First-principles data

At the r2SCAN+rVV10 level, glassy zinc tin hafnium indium oxide (Sn/(Zn+Sn+Hf+In) = 0.28, Hf/(Zn+Sn+Hf+In) = 0.25, In/(Zn+Sn+Hf+In) = 0.08) (remark: a learned potential made the glass) shows a density of 7.122 g/cm³, a Young's modulus of 116 GPa, a mean coordination of the cations of 5.37, a mean bond length of 2.065 Å and a formation energy of -2.26 eV/atom.